Computed values

Calculations on vanadium at the Cr position in Cr₂Rh in Fd3̄m (1 out of 16) with r2SCAN+rVV10 yield a DOS within ~0.4 eV of EF of 0.782 states/eV per atom.

Calculations on neutral vanadium on the Mn site in ZrVMn₄ in F4̄3m (24 atoms per supercell) with r2SCAN (remark: doubtful) yield a DOS within ~0.4 eV of EF of 0.829 states/eV per atom, a DOS spin polarization near EF of 21.58 %, a total spin magnetic moment of the cell of 17.21 μB and a largest single-site spin moment (m_max) of 1.993 μB.

Calculations on a neutral Mo vacancy (site 3 of 4) in TaMo7 in P4/mmm (32-atom cell) with PBEsol yield a DOS within ~0.4 eV of EF of 0.631 states/eV per atom.

With PBEsol, we obtain for a neutral La-on-Mn antisite in LaMn2Rh3 in P6/mmm (36-atom cell) a DOS within ~0.4 eV of EF of 0.755 states/eV per atom, a DOS spin polarization near EF of 9.76 %, a total spin magnetic moment of the cell of 37.1 μB and a largest single-site spin moment (m_max) of 3.157 μB.

With r2SCAN, we obtain for a Mg_Sn center in hexagonal Ti₃Sn (1 out of 6) a DOS within ~0.4 eV of EF of 1.063 states/eV per atom.

Calculations on a neutral V_Zn center in CaLa₂Zn in P4/mmm (32 atoms per supercell) with optPBE-vdW yield a DOS within ~0.4 eV of EF of 1.372 states/eV per atom.

With r2SCAN+rVV10, we obtain for a S_Te center in TaW₃Se₇Te in P3m1 (1 out of 4) a DOS within ~0.4 eV of EF of 0.200 states/eV per atom.

Calculations on Fe₅Co₂Pd₂Ni in P4/mmm with PBEsol yield a DOS within ~0.4 eV of EF of 0.867 states/eV per atom, a DOS spin polarization near EF of -52.24 % and a largest single-site spin moment (m_max) of 2.807 μB.

Calculations on a neutral V_In center in Mg₃Ni₂In₂ in R3̄m (28 atoms per supercell) with optPBE-vdW (remark: doubtful: this method may have relaxed the cell to another structure than the given one) yield a DOS within ~0.4 eV of EF of 0.430 states/eV per atom.

Calculations on Pt substituting for Ni in Fe2NiGa in P4/mmm (25% Pt) with optB86b-vdW yield a DOS within ~0.4 eV of EF of 0.786 states/eV per atom, a DOS spin polarization near EF of -45.81 %, a total spin magnetic moment of the cell of 19.51 μB and a largest single-site spin moment (m_max) of 2.357 μB.

With r2SCAN+D3(BJ), we obtain for an Y_Pd center (site 2 of 2) in D022 TaPd₃ (1 out of 27) a DOS within ~0.4 eV of EF of 0.483 states/eV per atom.

With PBEsol, we obtain for Ge₅Sb₃ in Pm3̄m (remark: doubtful) a DOS within ~0.4 eV of EF of 0.487 states/eV per atom.

Calculations on a neutral Cu-on-Pt antisite (5-fold site) in Y2Pt3CuGa4 in P-4m2 (30-atom cell) with r2SCAN+SOC yield a DOS within ~0.4 eV of EF of 0.480 states/eV per atom.

With r2SCAN+rVV10, we obtain for Os substituting for Fe in MnFeGe in Pmmn (1 in 8) a DOS within ~0.4 eV of EF of 0.499 states/eV per atom, a DOS spin polarization near EF of -32.77 %, a total spin magnetic moment of the cell of 43.82 μB and a largest single-site spin moment (m_max) of 3.543 μB.

With HSE06, we obtain for a neutral V_Ge center (site 5 of 5) in SnGe₃ in C2 (36 atoms per supercell) a DOS within ~0.4 eV of EF of 0.157 states/eV per atom.

Calculations on Bi substituting for Sn in UAu2Sn in R-3m (1 in 8) with LDA yield a DOS within ~0.4 eV of EF of 1.906 states/eV per atom, a total spin magnetic moment of the cell of 0.000 μB and a largest single-site spin moment (m_max) of 1.980 μB.

Calculations on a neutral V_Pt center (4-fold site) in Ca₂RhPt₃Si₄ in P4̄m2 (40 atoms per supercell) with r2SCAN+SOC yield a DOS within ~0.4 eV of EF of 0.396 states/eV per atom.

Calculations on As substituting for S (next to 3 Mo) in TiMo3S2Se6 in Cm (1 in 4) with HSE12s yield a DOS within ~0.4 eV of EF of 0.277 states/eV per atom.

Calculations on UFe₂CSi in Cmcm with PBEsol+SOC (remark: doubtful) yield a DOS within ~0.4 eV of EF of 1.342 states/eV per atom, a largest single-site spin moment (m_max) of 0.130 μB and a largest orbital moment magnitude on any atom of 0.096 μB.

Calculations on a neutral V_O center (next to 2 O, 1 Ru and 2 W) in RuWO₅ in Pmma (28 atoms per supercell) with r2SCAN yield a DOS within ~0.4 eV of EF of 0.239 states/eV per atom.

Calculations on an Y_Ba center in BaPtGa₂ in R3̄m (1 out of 8) with MS-PBEl yield a DOS within ~0.4 eV of EF of 0.631 states/eV per atom.

Calculations on a neutral Si-on-Ga antisite (4-fold site) in Ba5Ga5Si in P-6m2 (33-atom cell) with HSE06 yield a DOS within ~0.4 eV of EF of 0.281 states/eV per atom.

With LDA, we obtain for a Nb_Ta center (site 1 of 3) in Ta₃Si₅C₈ in P3m1 (Nb doping level: 11.1%) a DOS within ~0.4 eV of EF of 0.321 states/eV per atom.

Calculations on hexagonal zirconium monoxide in P6̄2m with r2SCAN yield a DOS within ~0.4 eV of EF of 0.052 states/eV per atom.

With r2SCAN, we obtain for TiV₂Sn in P4₂/mmc a DOS within ~0.4 eV of EF of 1.346 states/eV per atom.

Calculations on FeCo₃B₄ in Cm with PBEsol yield a DOS within ~0.4 eV of EF of 0.590 states/eV per atom, a DOS spin polarization near EF of -12.18 %, an isotropic shear modulus μ (Hill approximation) of 151.2 GPa, an E_VRH of 392.0 GPa, an ω_max(Γ) of the simulation cell of 675.9 1/cm and a largest single-site spin moment (m_max) of 0.487 μB.

With HSE06, we obtain for a Si_Ge center (7-fold site) in ZrNi₂Ge₃ in I4/mmm (1 out of 12) a DOS within ~0.4 eV of EF of 0.279 states/eV per atom.

Calculations on a neutral Ag_Se center in Ag₃AsSe₄ in P4̄3m (32 atoms per supercell) with PBEsol yield a DOS within ~0.4 eV of EF of 0.391 states/eV per atom.

Calculations on Ta₆WC₇ in C2/m with HSE06 yield a DOS within ~0.4 eV of EF of 0.289 states/eV per atom.

Calculations on CrSnO₂ in R3̄m with optB88-vdW+U yield a DOS within ~0.4 eV of EF of 0.118 states/eV per atom, a DOS spin polarization near EF of 0.50 % and a largest single-site spin moment (m_max) of 3.019 μB.

With HISS, we obtain for a neutral V_Pd center (site 2 of 5) in TiPd₁₄Sn in P4/mmm (32 atoms per supercell) a DOS within ~0.4 eV of EF of 0.578 states/eV per atom.

Calculations on Ni12AlAgCu2 in P-1 with N12 yield a DOS within ~0.4 eV of EF of 1.327 states/eV per atom, a DOS spin polarization near EF of -33.60 % and a largest single-site spin moment (m_max) of 0.397 μB.